First-principles data

GaAl2Sb3 [P3m1, trigonal] / PET-OMat-S (machine-learned potential) / Hill-averaged shear modulus GH: 27.89 GPa / E_VRH: 69.56 GPa / single-crystal elastic constant C11: 86.35 GPa / single-crystal elastic constant C12: 30.85 GPa / single-crystal elastic constant C13: 20.63 GPa / single-crystal elastic constant C33: 95.87 GPa
In6Te2Se3S [P3m1, trigonal] / rev-vdW-DF2 / Hill-averaged shear modulus GH: 14.06 GPa / E_VRH: 35.47 GPa / single-crystal elastic constant C11: 58.53 GPa / single-crystal elastic constant C12: 18.26 GPa / single-crystal elastic constant C13: 12.47 GPa / single-crystal elastic constant C33: 31.32 GPa
Ag4TiGeSe2Te4 [Cm] / PET-MAD-S 1.6 (machine-learned potential) / Hill-averaged shear modulus GH: 9.63 GPa / E_VRH: 26.98 GPa / νH: 0.400 / polycrystalline longitudinal elastic wave velocity vl: 3.174 km/s / transverse sound velocity vt of the polycrystalline aggregate: 1.295 km/s / Debye temperature ΘD from the average sound velocity: 141.4 K
Mn7Ru [Im-3m, cubic] / DFT-r2SCAN (remark: doubtful) / Hill-averaged shear modulus GH: 50.89 GPa / E_VRH: 132.5 GPa / single-crystal elastic constant C11: 137.2 GPa / single-crystal elastic constant C12: 98.67 GPa / single-crystal elastic constant C44: 95.14 GPa / νH: 0.302
In4AlP4Sb [Imm2, orthorhombic] / DFT-r2SCAN / Hill-averaged shear modulus GH: 33.16 GPa / E_VRH: 85.39 GPa / νH: 0.287 / theoretical Vickers hardness (Hv, empirical model): 5.008 GPa / polycrystalline longitudinal elastic wave velocity vl: 4.895 km/s
Mg4Sb2N [I4/mmm] / PET-OMat-S (machine-learned potential) / Hill-averaged shear modulus GH: 30.59 GPa / E_VRH: 79.28 GPa / single-crystal elastic constant C11: 95.94 GPa / single-crystal elastic constant C12: 46.22 GPa / single-crystal elastic constant C13: 46.52 GPa / single-crystal elastic constant C33: 114.0 GPa
InAl5As4Bi2 [P3m1, trigonal], with the lattice vectors of InAl5As4Sb2 / DFT-r2SCAN / Hill-averaged shear modulus GH: 27.05 GPa / E_VRH: 71.36 GPa / single-crystal elastic constant C11: 103.0 GPa / single-crystal elastic constant C12: 50.31 GPa / single-crystal elastic constant C13: 38.30 GPa / single-crystal elastic constant C33: 132.4 GPa
BaZnBiH [P3m1, trigonal] / DFT-PBEsol / Hill-averaged shear modulus GH: 29.31 GPa / E_VRH: 71.20 GPa / single-crystal elastic constant C11: 99.94 GPa / single-crystal elastic constant C12: 25.88 GPa / single-crystal elastic constant C13: 22.37 GPa
TaW4V4 [I4/mmm, tetragonal] / SevenNet-0 (machine-learned potential) / Hill-averaged shear modulus GH: 29.38 GPa / E_VRH: 84.71 GPa / single-crystal elastic constant C11: 276.8 GPa / single-crystal elastic constant C12: 216.2 GPa / single-crystal elastic constant C13: 220.2 GPa / single-crystal elastic constant C33: 323.7 GPa
CaMg2Au2 [I4/mmm, tetragonal] / MACE-MPA-0 (machine-learned potential) / Hill-averaged shear modulus GH: 13.99 GPa / E_VRH: 38.32 GPa / single-crystal elastic constant C11: 54.23 GPa / single-crystal elastic constant C12: 44.46 GPa / single-crystal elastic constant C13: 40.44 GPa / single-crystal elastic constant C33: 89.49 GPa
CoFeBi2O8 [Cmmm] / SevenNet-l3i5 (machine-learned potential) / Hill-averaged shear modulus GH: 41.76 GPa / E_VRH: 113.3 GPa / νH: 0.357 / polycrystalline longitudinal elastic wave velocity vl: 5.067 km/s / transverse sound velocity vt of the polycrystalline aggregate: 2.390 km/s / Debye temperature ΘD from the average sound velocity: 345.0 K
Mg2ZnSn3O6 [Cm, monoclinic] / MACE-MPA-0 (machine-learned potential) / Hill-averaged shear modulus GH: 23.80 GPa / E_VRH: 64.66 GPa / νH: 0.358 / polycrystalline longitudinal elastic wave velocity vl: 4.858 km/s / transverse sound velocity vt of the polycrystalline aggregate: 2.282 km/s / Debye temperature ΘD from the average sound velocity: 296.6 K
SrNbNO2 [I4/mcm] / DFT-PBEsol / Hill-averaged shear modulus GH: 117.6 GPa / E_VRH: 290.7 GPa / relative energy vs. the Ima2 polymorph: 45.05 meV atom⁻¹ / νH: 0.236 / polycrystalline longitudinal elastic wave velocity vl: 7.601 km/s
Ag7Cu [R-3m, rhombohedral] / MEAM (force field) / Hill-averaged shear modulus GH: 35.40 GPa / E_VRH: 96.25 GPa / single-crystal elastic constant C11: 171.3 GPa / single-crystal elastic constant C12: 88.47 GPa / single-crystal elastic constant C13: 79.54 GPa / single-crystal elastic constant C33: 188.8 GPa
Co2Cu5 [R-3m, rhombohedral] / EAM (force field) / Hill-averaged shear modulus GH: 53.41 GPa / E_VRH: 142.1 GPa / single-crystal elastic constant C11: 238.8 GPa / single-crystal elastic constant C12: 105.1 GPa / single-crystal elastic constant C13: 81.60 GPa / single-crystal elastic constant C33: 242.4 GPa
La4Rh4AlIn [C2/m, monoclinic] / SevenNet-l3i5 (machine-learned potential) / Hill-averaged shear modulus GH: 11.08 GPa / E_VRH: 31.79 GPa / νH: 0.434 / polycrystalline longitudinal elastic wave velocity vl: 3.466 km/s / transverse sound velocity vt of the polycrystalline aggregate: 1.181 km/s / Debye temperature ΘD from the average sound velocity: 140.2 K